DFT results

Compound; Space group; System; Functional; Theoretical minimum direct energy gap [eV]
SI2; P4_2/mnm; on the lattice of SeI2; PBE0; 2.365